Calculated properties

According to HSE06 + spin-orbit coupling, electrons in BaZrSi3O9 (P-6c2) has a Seebeck coefficient S at T = 600 K and doping concentration 1e+18 cm⁻³ of -721 μV/K, a Seebeck coefficient S at T = 600 K and doping concentration 1e+19 cm⁻³ of -522 μV/K, a Seebeck coefficient S at T = 600 K and doping concentration 1e+20 cm⁻³ of -326 μV/K and a Seebeck coefficient S at T = 600 K and doping concentration 1e+21 cm⁻³ of -135 μV/K.
At the HSE06 + spin-orbit coupling level, holes in tetragonal Cs2PdI2Cl4 (I4/mmm) shows a Seebeck coefficient S at T = 900 K and doping concentration 1e+18 cm⁻³ of 726 μV/K, a Seebeck coefficient S at T = 900 K and doping concentration 1e+19 cm⁻³ of 563 μV/K, a Seebeck coefficient S at T = 900 K and doping concentration 1e+20 cm⁻³ of 367 μV/K and a Seebeck coefficient S at T = 900 K and doping concentration 1e+21 cm⁻³ of 185 μV/K.
At the r2SCAN and r2SCAN+rVV10 level, hexagonal W3Se4S2 (P-6m2) shows a static relative permittivity of 11.0.
According to r2SCAN, rhombohedral KZn4Sb3O12 (R3) (at 600 kelvin) has a third-order force as a percentage of the second-order force for classical thermal displacements of 22, a 4ph percentage of the scattering rate of heat-carrying modes of 12 and a wave-like tunneling share of κ_L in percent of 18.
At the r2SCAN level, triclinic SrCaAl2Si2N6 (P1) (remark: signs depend on the cell's orientation) shows a linear electro-optic coefficient r61 of -0.20 pm/V, a linear electro-optic coefficient r22 of -0.19 pm/V, a linear electro-optic coefficient r42 of -0.18 pm/V, a linear electro-optic coefficient r21 of 0.17 pm/V, a linear electro-optic coefficient r32 of 0.13 pm/V and a linear electro-optic coefficient r43 of 0.07 pm/V.
According to r2SCAN + spin-orbit coupling, holes in tetragonal copper aluminum ditelluride (I-42d) has a Seebeck coefficient S at T = 900 K and doping concentration 1e+18 cm⁻³ of 642 μV/K, a Seebeck coefficient S at T = 900 K and doping concentration 1e+19 cm⁻³ of 445 μV/K, a Seebeck coefficient S at T = 900 K and doping concentration 1e+20 cm⁻³ of 257 μV/K and a Seebeck coefficient S at T = 900 K and doping concentration 1e+21 cm⁻³ of 115 μV/K.
At the HSE06 level, holes in half-Heusler ErPtSb shows a Seebeck coefficient S at T = 600 K and doping concentration 1e+18 cm⁻³ of 529 μV/K, a Seebeck coefficient S at T = 600 K and doping concentration 1e+19 cm⁻³ of 333 μV/K, a Seebeck coefficient S at T = 600 K and doping concentration 1e+20 cm⁻³ of 152 μV/K and a Seebeck coefficient S at T = 600 K and doping concentration 1e+21 cm⁻³ of 46 μV/K.
According to r2SCAN, orthorhombic Ga2TaSbO8 (Cmmm) has a band center of the strongest IR absorption of 381 1/cm, an intensity of the strongest IR band of 3641 km/mol, a ΣI_IR of 12098 km/mol and a highest longitudinal-optic (LO) polar mode frequency of 795 1/cm.